formula & space group & case & theory & remark & result \\
\hline
O4TiW(010) & No. 65 & thickness t = 10.4 Å & PBE & - & ⟨dNN⟩ 1.949 angstrom; slab thickness between the outermost nuclei 9.713 angstrom; minimum interatomic distance 1.859 angstrom \\
InGaSeTe & P-6m2 & Si substituting for Ga, 12.5% Si & PBE+D3(BJ) & - & unit-cell parameter a 4.051 angstrom; unit-cell edge length c 16.67 angstrom; mean distance between the dopant and its 4 nearest neighbours 2.569 angstrom; ΔV_atom/V_atom -0.040 % \\
Hf5CN4 & I4/m & - & LAK & - & density of states within about 0.4 eV of the Fermi energy 0.263 states/eV per atom \\
FeMoSi2(100) & No. 4 & thickness t = 9.3 Å & PBEsol & - & density of states within about 0.2 eV of the Fermi energy 0.843 states/eV per atom; spin polarization ratio near the Fermi energy 0.17 %; largest atomic spin magnetic moment 1.494 μ_B \\
LaPd2Sb2(100) & No. 129 & thickness t = 6.9 Å & r2SCAN & doubtful & density of states within about 0.2 eV of the Fermi energy 0.473 states/eV per atom \\
AlAs3Ga3P & No. 8 & - & rSCAN & - & theoretical maximum gap around the Fermi energy 1.147 eV; theoretical occupied-unoccupied gap 1.147 eV \\
TaB & Cmcm & - & PBEsol & - & density of states within about 0.2 eV of the Fermi energy 0.212 states/eV per atom; mean Fermi velocity ⟨vF⟩ 6.338 10⁵ m/s \\
WC-type NbN & P-6m2 & neutral H interstitial, 36-atom cell, N-rich & PBEsol & - & E_form 0.68 eV \\